Computed values

pristine Ru(0001), surface Ru atom (bonded to 9 Ru, and to N of the adsorbate; 0.1 Å above the adsorbate-free surface's top heavy atom; one of 2 alike) beside intact adsorbed SiMe2(NMe2)2, coverage 0.99 × 10¹⁴ cm⁻²
functional: RPBE ΔSCF on r²SCAN+rVV10 geometries
remark: its lab check passed, but had no case like this
Ru 3d5/2 binding energy (referenced to the Fermi level, calibrated to one measured line): 279.78 eV
Ru 3d5/2 BE shift from the substrate signal: -0.21 eV